YAgZn2 [Cmcm] by DFT (r2SCAN) => nearest-neighbour spacing d(Zn–Zn) 2.51 Å, shortest Ag–Zn bond length 2.73 Å, shortest Y–Ag bond length 2.99 Å